When the ULiN2 (001) surface [I4_1/amd] (film 13.8 angstroms in thickness) is calculated with SevenNet-l3i5 (machine-learned potential), the surface energy σ is 0.63 J m⁻².